Ni3Co3IrMo (P-4m2), neutral molybdenum vacancy, supercell of 32 atoms / PBEsol+DMFT / largest screened d-shell local moment in the paramagnetic phase: 0.769 μ_B / largest instantaneous d-shell moment m_inst: 1.794 μ_B
VMgGe (P4/nmm), neutral vanadium vacancy, supercell of 24 atoms / PBEsol+DMFT / largest screened d-shell local moment in the paramagnetic phase: 0.474 μ_B / largest instantaneous d-shell moment m_inst: 2.002 μ_B
HfMnAs2 (P-3m1) / PBEsol+DMFT / largest screened d-shell local moment in the paramagnetic phase: 3.706 μ_B / largest instantaneous d-shell moment m_inst: 3.838 μ_B
Cu3VS2Te2 (Cmm2), neutral Cu vacancy (site 1 of 2), 32-atom cell / PBEsol+DMFT / largest screened d-shell local moment in the paramagnetic phase: 0.053 μ_B / largest instantaneous d-shell moment m_inst: 1.796 μ_B
Ni2InBiO6 (R3), neutral nickel vacancy (site 1 of 2), supercell of 40 atoms / PBEsol+DMFT / largest screened d-shell local moment in the paramagnetic phase: 0.780 μ_B / largest instantaneous d-shell moment m_inst: 1.439 μ_B
Au4VHf (P4/mmm), (110) face, film 7.4 angstroms in thickness / PBEsol+DMFT / largest screened d-shell local moment in the paramagnetic phase: 2.932 μ_B / largest instantaneous d-shell moment m_inst: 3.197 μ_B
NiMnSe2 (P-3m1), (10-10) face, film 12.6 angstroms in thickness / PBEsol+DMFT / largest screened d-shell local moment in the paramagnetic phase: 4.242 μ_B / largest instantaneous d-shell moment m_inst: 4.314 μ_B
TaNbWMo (Cmm2) / PBEsol+DMFT / largest screened d-shell local moment in the paramagnetic phase: 0.090 μ_B / largest instantaneous d-shell moment m_inst: 1.750 μ_B
Pt5CrP (P4/mmm), antimony on the chromium site, 1/4 substitution / PBEsol+DMFT / largest screened d-shell local moment in the paramagnetic phase: 4.016 μ_B / largest instantaneous d-shell moment m_inst: 4.155 μ_B
VInCsCl6 (P312) / PBEsol+DMFT (remark: not the ground state) / largest screened d-shell local moment in the paramagnetic phase: 2.969 μ_B / largest instantaneous d-shell moment m_inst: 3.053 μ_B
Fe3Pt2Ni (P4/mmm), (101) surface, 10.3 Å film / PBEsol+DMFT / largest screened d-shell local moment in the paramagnetic phase: 2.836 μ_B / largest instantaneous d-shell moment m_inst: 2.988 μ_B
ordered Fe3Sn0.5Si0.5 (P4/mmm), germanium on the tin site, 1/4 substitution / PBEsol+DMFT / largest screened d-shell local moment in the paramagnetic phase: 2.390 μ_B / largest instantaneous d-shell moment m_inst: 2.632 μ_B
Co2FeSi (Fm-3m), Pd substituting for Fe, 1 in 8 / PBEsol+DMFT / largest screened d-shell local moment in the paramagnetic phase: 2.554 μ_B / largest instantaneous d-shell moment m_inst: 2.756 μ_B
HfCrAlC (P-6m2), Sn substituting for Al (next to 6 Al and 6 Cr), 1 in 8 / PBEsol+DMFT / largest screened d-shell local moment in the paramagnetic phase: 1.114 μ_B / largest instantaneous d-shell moment m_inst: 2.225 μ_B
A15 GaNb3 (Pm-3n) / PBEsol+DMFT / largest screened d-shell local moment in the paramagnetic phase: 0.197 μ_B / largest instantaneous d-shell moment m_inst: 1.736 μ_B / quasiparticle mass renormalization: 1.135
AlZnMn2 (P4/mmm) / PBEsol+DMFT / largest screened d-shell local moment in the paramagnetic phase: 2.868 μ_B / largest instantaneous d-shell moment m_inst: 3.174 μ_B
L12 Pt3Fe (Pm-3m), hafnium on the platinum site, 1/24 substitution / PBEsol+DMFT (remark: not the ground state) / largest screened d-shell local moment in the paramagnetic phase: 2.842 μ_B / largest instantaneous d-shell moment m_inst: 2.994 μ_B
Mg9Ca2Ba (R-3m), titanium on the calcium site, 16.7% Ti substitution / PBEsol+DMFT / largest screened d-shell local moment in the paramagnetic phase: 2.505 μ_B / largest instantaneous d-shell moment m_inst: 2.784 μ_B
Nb6PtAl (Pm-3), Sn substituting for Al, 1 in 4 / PBEsol+DMFT / largest screened d-shell local moment in the paramagnetic phase: 0.191 μ_B / largest instantaneous d-shell moment m_inst: 1.749 μ_B
WPt6Ni (P4/mmm), Al substituting for Pt (next to 8 Pt and 4 W), 1 in 24 / PBEsol+DMFT / largest screened d-shell local moment in the paramagnetic phase: 0.785 μ_B / largest instantaneous d-shell moment m_inst: 1.043 μ_B
Cr3W2V (P4/mmm), (101) face, film 11.2 angstroms in thickness / PBEsol+DMFT / largest screened d-shell local moment in the paramagnetic phase: 0.977 μ_B / largest instantaneous d-shell moment m_inst: 2.322 μ_B / quasiparticle mass renormalization: 1.351
CrTa2S6 (C2/m) / PBEsol+DMFT / largest screened d-shell local moment in the paramagnetic phase: 2.704 μ_B / largest instantaneous d-shell moment m_inst: 3.033 μ_B
molybdenum(IV) bromide (MoBr4) (C2/m), selenium on the bromine site (site 1 of 3), 1/24 substitution / PBEsol+DMFT (remark: doubtful: the cells may differ in a second way, such as a distortion that only some of them made, so their differences needn't come from the stated change) / largest screened d-shell local moment in the paramagnetic phase: 0.976 μ_B / largest instantaneous d-shell moment m_inst: 1.937 μ_B
dichromium carbide (Cr2C) (R-3m), phosphorus on the carbon site, 14.3% P substitution / PBEsol+DMFT / largest screened d-shell local moment in the paramagnetic phase: 0.342 μ_B / largest instantaneous d-shell moment m_inst: 1.991 μ_B
VMoS4 (Cm) / PBEsol+DMFT / largest screened d-shell local moment in the paramagnetic phase: 0.252 μ_B / largest instantaneous d-shell moment m_inst: 1.789 μ_B / quasiparticle mass renormalization: 1.221
CuCo2Ti3 (P-3m1) / PBEsol+DMFT / largest screened d-shell local moment in the paramagnetic phase: 0.419 μ_B / largest instantaneous d-shell moment m_inst: 1.647 μ_B / quasiparticle mass renormalization: 1.499
Co5Cr (P1) / PBEsol+DMFT / largest screened d-shell local moment in the paramagnetic phase: 0.450 μ_B / largest instantaneous d-shell moment m_inst: 2.065 μ_B / quasiparticle mass renormalization: 1.670
La4Ni3O8 (I4/mmm), Li substituting for Ni (site 1 of 2), 1 in 6 / PBEsol+DMFT / largest screened d-shell local moment in the paramagnetic phase: 1.706 μ_B / largest instantaneous d-shell moment m_inst: 1.815 μ_B
NbTaHf (Cm) / PBEsol+DMFT / largest screened d-shell local moment in the paramagnetic phase: 0.174 μ_B / largest instantaneous d-shell moment m_inst: 1.743 μ_B / quasiparticle mass renormalization: 1.054
Zn2Pd3Ti (P4/mmm), (101) face, film 11.0 angstroms in thickness / PBEsol+DMFT / largest screened d-shell local moment in the paramagnetic phase: 0.559 μ_B / largest instantaneous d-shell moment m_inst: 1.720 μ_B / quasiparticle mass renormalization: 1.316
NiPt4Co3 (I4/mmm), (100) face, film 5.7 angstroms in thickness / PBEsol+DMFT / largest screened d-shell local moment in the paramagnetic phase: 1.885 μ_B / largest instantaneous d-shell moment m_inst: 2.011 μ_B
K2NaCrH6 (Fm-3m), (110) surface, 11.4 Å film / PBEsol+DMFT / largest screened d-shell local moment in the paramagnetic phase: 3.328 μ_B / largest instantaneous d-shell moment m_inst: 3.502 μ_B